## O4 Sn1 Ti1 [P2_1/c, No. 14]
LAK results
remark: doubtful: it includes the strain energy of another functional's geometry
energy relative to the composition-weighted average of SnO2 and TiO2 in their Pa-3 forms: 7.243 meV per atom